[DFT-r2SCAN] Ga5PBi3Sb [Imm2]: calculated density = 6.516 g/cm^3, average nearest-neighbour interatomic distance = 2.633 Å, a-axis lattice constant = 4.328 Å, cell length b = 4.329 Å, unit cell dimension c = 30.69 Å, ⟨d⟩ from the Bi site to its 4 NNs = 2.713 Å
[DFT-r2SCAN] K3NbO4 [Imm2, orthorhombic]: calculated density = 2.525 g/cm^3, average nearest-neighbour interatomic distance = 2.099 Å, a-axis lattice constant = 6.308 Å, cell length b = 8.489 Å, unit cell dimension c = 6.736 Å, d_avg (K site to first-shell neighbours) = 2.660 Å
[DFT-r2SCAN] BeZn3S4 [P-43m]: calculated density = 3.805 g/cm^3, average nearest-neighbour interatomic distance = 2.213 Å, a-axis lattice constant = 5.259 Å, ⟨d⟩ from the Be site to its 4 NNs = 2.147 Å
[DFT-r2SCAN] Sr4SnS5 [I4/mmm]: calculated density = 3.862 g/cm^3, average nearest-neighbour interatomic distance = 2.977 Å, a-axis lattice constant = 4.244 Å, unit cell dimension c = 30.05 Å, ⟨d⟩ from the Sn site to its 6 NNs = 2.990 Å
[DFT-r2SCAN] La6SnPbO4 [Cmmm, orthorhombic]: calculated density = 7.098 g/cm^3, average nearest-neighbour interatomic distance = 2.608 Å, a-axis lattice constant = 6.833 Å, cell length b = 12.26 Å, unit cell dimension c = 6.834 Å, average distance between Sn and its 22 nearest neighbours = 3.899 Å
[r²SCAN+D3(BJ)] La3HF2Cl6 [Cm, monoclinic]: calculated density = 3.910 g/cm^3, average nearest-neighbour interatomic distance = 2.637 Å, a-axis lattice constant = 7.155 Å, cell length b = 12.39 Å, unit cell dimension c = 6.833 Å, lattice angle β of the conventional cell = 110.4 degrees
[DFT-PBEsol] CdZr2Au3 [P4/mmm, tetragonal]: calculated density = 13.08 g/cm^3, average nearest-neighbour interatomic distance = 2.927 Å, a-axis lattice constant = 3.092 Å, unit cell dimension c = 11.76 Å, ⟨d⟩ from the Cd site to its 12 NNs = 2.983 Å
[DFT-HSE06] ordered Ga2Se2.5S0.5 [Cm, monoclinic]: calculated density = 4.238 g/cm^3, average nearest-neighbour interatomic distance = 2.351 Å, a-axis lattice constant = 16.93 Å, cell length b = 3.828 Å, unit cell dimension c = 9.317 Å, lattice angle β of the conventional cell = 113.6 degrees
[DFT-r2SCAN] Cu2ThSb2 [P-3m1]: calculated density = 8.494 g/cm^3, average nearest-neighbour interatomic distance = 2.696 Å, a-axis lattice constant = 4.417 Å, unit cell dimension c = 6.972 Å, ⟨d⟩ from the Cu site to its 7 NNs = 2.954 Å
[DFT-HSE06] Ag2ZnGeS4 [Pc, monoclinic]: calculated density = 4.574 g/cm^3, average nearest-neighbour interatomic distance = 2.322 Å, a-axis lattice constant = 6.498 Å, cell length b = 6.697 Å, unit cell dimension c = 10.32 Å, lattice angle β of the conventional cell = 128.8 degrees; vs measured: Ag2ZnGeS4 (tetragonal): density = 4.6799 g/cm³ (calculated from X-ray lattice parameters)
[DFT-r2SCAN] LiPbBr3 [P21/m, monoclinic]: calculated density = 4.606 g/cm^3, average nearest-neighbour interatomic distance = 2.717 Å, a-axis lattice constant = 7.155 Å, cell length b = 4.450 Å, unit cell dimension c = 10.28 Å, lattice angle β of the conventional cell = 90.60 degrees
[HSE06+D3] Bi2H2ClI3 [P3m1, trigonal]: calculated density = 6.516 g/cm^3, average nearest-neighbour interatomic distance = 2.719 Å, a-axis lattice constant = 4.009 Å, unit cell dimension c = 15.31 Å, ⟨d⟩ from the Bi site to its 3 NNs = 2.315 Å
[DFT-r2SCAN] K2NaH2F [Cm, monoclinic]: calculated density = 1.835 g/cm^3, average nearest-neighbour interatomic distance = 2.549 Å, a-axis lattice constant = 19.37 Å, cell length b = 3.725 Å, unit cell dimension c = 6.507 Å, lattice angle β of the conventional cell = 109.6 degrees
[DFT-r2SCAN] ordered In0.5Ga0.25Al0.25Sb [P3m1, trigonal]: calculated density = 5.253 g/cm^3, average nearest-neighbour interatomic distance = 2.726 Å, a-axis lattice constant = 4.477 Å, unit cell dimension c = 14.81 Å, ⟨d⟩ from the Sb site to its 4 NNs = 2.755 Å
[DFT-PBEsol] ordered GeS0.2Se0.6Te0.2 [R3m, rhombohedral]: calculated density = 5.689 g/cm^3, average nearest-neighbour interatomic distance = 2.676 Å, a-axis lattice constant = 3.941 Å, unit cell dimension c = 49.46 Å, ⟨d⟩ from the Ge site to its 6 NNs = 2.818 Å
[DFT-r2SCAN] Nb2WAu2 [I4/mmm, tetragonal]: calculated density = 14.77 g/cm^3, average nearest-neighbour interatomic distance = 2.814 Å, a-axis lattice constant = 3.345 Å, unit cell dimension c = 15.35 Å, ⟨d⟩ from the W site to its 14 NNs = 2.997 Å
[DFT-r2SCAN] TiNbP2 [P-3m1, trigonal]: calculated density = 5.286 g/cm^3, average nearest-neighbour interatomic distance = 2.514 Å, a-axis lattice constant = 3.411 Å, unit cell dimension c = 6.322 Å, ⟨d⟩ from the Nb site to its 6 NNs = 2.547 Å
[DFT-PBEsol] YOsGe3 [I4mm, tetragonal]: calculated density = 8.754 g/cm^3, average nearest-neighbour interatomic distance = 2.530 Å, a-axis lattice constant = 4.337 Å, unit cell dimension c = 10.02 Å, ⟨d⟩ from the Y site to its 17 NNs = 3.317 Å
[DFT-r2SCAN] BeIn2SiN4 [I-42m, tetragonal]: calculated density = 5.732 g/cm^3, average nearest-neighbour interatomic distance = 1.878 Å, a-axis lattice constant = 4.493 Å, unit cell dimension c = 9.263 Å, ⟨d⟩ from the In site to its 4 NNs = 2.128 Å
[DFT-r2SCAN] Li2GaScO4 [P2/m, monoclinic]: calculated density = 4.224 g/cm^3, average nearest-neighbour interatomic distance = 2.067 Å, a-axis lattice constant = 5.163 Å, cell length b = 3.007 Å, unit cell dimension c = 5.175 Å, lattice angle β of the conventional cell = 109.6 degrees
[DFT-PBEsol] RuRhAu2 [F222]: calculated density = 16.43 g/cm^3, average nearest-neighbour interatomic distance = 2.770 Å, average distance between Rh and its 12 nearest neighbours = 2.775 Å, average distance between Ru and its 12 nearest neighbours = 2.775 Å
[DFT-r2SCAN] Nb2TaIr [P42/mmc, tetragonal]: calculated density = 13.62 g/cm^3, average nearest-neighbour interatomic distance = 2.643 Å, a-axis lattice constant = 5.129 Å, unit cell dimension c = 5.181 Å, ⟨d⟩ from the Nb site to its 14 NNs = 2.992 Å
[DFT-HSE06] PbTi4O9 [C2, monoclinic]: calculated density = 4.673 g/cm^3, average nearest-neighbour interatomic distance = 1.859 Å, a-axis lattice constant = 7.600 Å, cell length b = 11.30 Å, unit cell dimension c = 4.985 Å, lattice angle β of the conventional cell = 115.8 degrees
[DFT-r2SCAN] Cd3SnS4 [P4/mmm, tetragonal]: calculated density = 5.698 g/cm^3, average nearest-neighbour interatomic distance = 2.708 Å, a-axis lattice constant = 3.929 Å, unit cell dimension c = 11.03 Å, ⟨d⟩ from the Cd site to its 6 NNs = 2.763 Å
[DFT-r2SCAN] Hg7STe6 [R-3m, rhombohedral]: calculated density = 9.601 g/cm^3, average nearest-neighbour interatomic distance = 2.985 Å, a-axis lattice constant = 4.240 Å, unit cell dimension c = 73.38 Å, ⟨d⟩ from the Hg site to its 6 NNs = 3.009 Å
[r²SCAN+D3(BJ)] La2TeSeS [P2/m, monoclinic]: calculated density = 5.065 g/cm^3, average nearest-neighbour interatomic distance = 2.962 Å, a-axis lattice constant = 7.678 Å, cell length b = 4.450 Å, unit cell dimension c = 10.11 Å, lattice angle β of the conventional cell = 101.4 degrees
[DFT-r2SCAN] Ba2MgAl2As4 [C2/m, monoclinic]: calculated density = 4.676 g/cm^3, average nearest-neighbour interatomic distance = 2.679 Å, a-axis lattice constant = 15.89 Å, cell length b = 4.059 Å, unit cell dimension c = 7.592 Å, lattice angle β of the conventional cell = 108.8 degrees
[DFT-r2SCAN] CsLaTe2O8 [P-3m1, trigonal]: calculated density = 3.917 g/cm^3, average nearest-neighbour interatomic distance = 1.984 Å, a-axis lattice constant = 6.148 Å, unit cell dimension c = 8.482 Å, ⟨d⟩ from the Te site to its 4 NNs = 1.816 Å
[DFT-HSE06] cubic CsTaO3: calculated density = 8.732 g/cm^3, average nearest-neighbour interatomic distance = 2.219 Å, a-axis lattice constant = 4.098 Å, ⟨d⟩ from the Cs site to its 12 NNs = 2.898 Å
[DFT-r2SCAN] Ba3Al2MoO9 [P-3m1, trigonal]: calculated density = 6.323 g/cm^3, average nearest-neighbour interatomic distance = 2.086 Å, a-axis lattice constant = 5.584 Å, unit cell dimension c = 6.864 Å, average distance between Ba and its 12 nearest neighbours = 2.796 Å
[DFT-r2SCAN] Zr4Se3S [I4mm]: calculated density = 6.515 g/cm^3, average nearest-neighbour interatomic distance = 2.697 Å, a-axis lattice constant = 5.144 Å, unit cell dimension c = 12.21 Å, average distance between S and its 6 nearest neighbours = 2.792 Å, average distance between Se and its 6 nearest neighbours = 2.837 Å
[r²SCAN+D3(BJ)] ordered Hf0.5Zr0.5PtS4 [C2/m, monoclinic]: calculated density = 6.161 g/cm^3, average nearest-neighbour interatomic distance = 2.464 Å, a-axis lattice constant = 22.99 Å, cell length b = 3.590 Å, unit cell dimension c = 6.216 Å, lattice angle β of the conventional cell = 105.7 degrees